Computed values

| Formula | System | Theory | Remark | Result |
|---|---|---|---|---|
| α-cristobalite SiO2(101) with 4.9 single silanols per nm² | band of the bend of OH bonded to Si (mixed with the Si-O stretch of OH bonded to Si; motion of the slab's own bonds; 5 modes per cell) at the reacting site after the step Zr-O-H* + HfCl4 → Zr-O-HfCl3* + HCl (earlier: ZrCl4 binds at O-H and loses Cl as HCl, then H2O replaces the grafted group's Cl with OH, releasing HCl (three times)), 1.6 nm² cell | r2SCAN+rVV10 | such values missed their lab check in r2SCAN+rVV10; the product may have lower forms | harmonic wavenumber of the band's lowest mode 864 cm-1; harmonic wavenumber of the band's highest mode 930 cm-1; harmonic wavenumber (as seen by a field normal to the surface) 910 cm-1; harmonic wavenumber (as seen by a field parallel to the surface) 905 cm-1 |
| bare Ru(0001) | band of the antisymmetric deformation of CH3 bonded to three Ru (2 modes per cell) at the reacting site after the step GaMe3 → GaMe2* + Me*, 1.0 nm² cell | r2SCAN+rVV10 | such values missed their lab check in r2SCAN+rVV10; the product may have lower forms | harmonic wavenumber of the band's lowest mode 1310 cm-1; harmonic wavenumber of the band's highest mode 1323 cm-1 |